DFT results

Si(110) covered with hydrogen except at the reacting site, band of the bend of SiH bonded to three Si (4 modes per cell) at the reacting site before the step SiH2Cl2(g) → SiH2Cl* + Cl* (at two bonded surface atoms (bare Ge and bare Ge)), in-plane cell area of 1.3 nm² by rev-vdW-DF2 => harmonic vibrational frequency (intensity-weighted average) 603 cm^-1